Crystal	Space group	Case	Theory	Remark	Result	lab value
niobium silver fluoride (Nb2AgF12)	-	Br replacing F (site 3 of 6) in a sheet, site fraction 1/24	DFT-r2SCAN	doubtful: the cells may differ in a second way, such as a distortion that only some of them made, so their differences needn't come from the stated change	average distance from the dopant site to its 2 nearest neighbors 2.488 Å	-
cesium iridium sulfide (Cs4IrS4)	C2/m	-	DFT (LDA)	not the ground state; doubtful: the smearing may have much effect on the result	maximum local spin moment 0.946 μ_B	-
ruthenium copper oxide (RuCu3O6)	R-3	Co replacing Ru (site 2 of 2), site fraction 1/4	r2SCAN+rVV10	-	N(E) within ~0.4 eV of EF 0.357 states/eV per atom; spin polarization ratio near the Fermi energy -30.38 %; net magnetic moment of the simulation cell (spin only) 6.99 μ_B; maximum local spin moment 2.745 μ_B	-
gamma′-GaSe	R-3m	two-dimensional crystal, 3 monolayers	PBEsol+D3(BJ)	-	E_vac − E_CBM 4.11 eV	GaSe (phase not stated): electron affinity = 3.35 eV
intermetallic Pt2Pd5	C2/m	-	DFT-PBEsol	without LO-TO splitting	maximum zone-center phonon frequency (no LO-TO splitting) 215 1/cm	-
TiNa2TeO6	R-3	(11-20) face, 8.1 Å thin film	r2SCAN+D3(BJ)-ATM	-	IP 7.07 eV	-
titanium aluminum nitride (Ti2AlN)	R3m	-	DFT-r2SCAN	-	N(E) within ~0.4 eV of EF 0.429 states/eV per atom	-
calcium tin sulfide (CaSn3S4)	Cmmm	Br replacing S (next to 2 Ca and 4 Sn), site fraction 1/16	DFT-r2SCAN	-	computed energy gap between occupied and unoccupied states 0.000 eV; computed largest Eg near the Fermi energy 0.208 eV	-